SrSiAs2 (space group I-42d), (110) facet, 10.1 Å thick by N12-SX -> computed bandgap 1.84 eV
ordered Cd0.4Hg0.2Zn0.4Se (space group R3m), (11-20) facet, 6.3 Å thick by MACE-MPA-0 (machine-learned potential) -> surface energy 0.24 J m-2
Ta4V2C3 (space group P3m1), neutral Ta vacancy (site 2 of 4), 36-atom cell by r²SCAN -> N(E) within ~0.4 eV of E_F 0.469 states/eV per atom
MoPt5 (space group Cmmm) by EAM (force field) -> lowest zone-centre optic mode frequency (negative when imaginary) 83.37 cm^-1
TaAu4 (space group C2/m), Ti at the Ta position, 1 in every 6 substituted by GGA-PBEsol -> N(E) within ~0.4 eV of E_F 0.680 states/eV per atom
Os2PO5 (space group I41/amd) by N12 -> N(E) within ~0.4 eV of E_F 0.125 states/eV per atom
Ca2Ag3AlSn4 (space group C222), Pb at the Sn position (site 3 of 3), 1 in every 12 substituted by r2SCAN+SOC (remark: doubtful: it includes the strain energy of another functional's geometry) -> ΔE_sub 0.39 eV
In2GaN3 (space group P31m), neutral In antisite on the Ga site, relative to the pure elements, supercell of 36 atoms by GGA-PBEsol -> defect formation enthalpy ΔH_f 1.10 eV
Ir2MnTe6, (010)-oriented slab, thickness ≈ 8 Å, indices referred to the ordered cell, Rh substituted for the outermost Ir by r²SCAN (remark: doubtful) -> WF 4.79 eV
ordered Ca2NCl0.5I0.5 (space group R-3m), neutral I vacancy, 32-atom host supercell by r²SCAN -> total magnetic moment per cell 0.987 μB, largest atomic spin magnetic moment 0.022 μB
BaMgCu2 (space group P63/mmc) by r2SCAN+rVV10+SOC -> computed bandgap 0.00 eV
Ti3MoRh (space group Cmcm), (001) facet, 8.8 Å thick by vdW-DF-C09 (remark: doubtful: it includes the strain energy of another functional's geometry) -> surface energy 2.62 J m-2
RbKAuP (space group Amm2) by HSE -> computed widest band gap in the vicinity of the Fermi level 1.441 eV, computed ε(lowest unoccupied) − ε(highest occupied) 1.441 eV
RuIn3, (100)-oriented slab, ca. 7 Å thick by HSEsol+SOC -> computed bandgap 0.00 eV
Na2HgSnSe4 (space group I-4), (100) facet, 16.8 Å thick by LDA -> ionization potential 5.79 eV
BeHgPb2S4 (space group P-42m) by HSE (remark: doubtful: it includes the strain energy of another functional's geometry) -> enthalpy of formation -0.39 eV atom⁻¹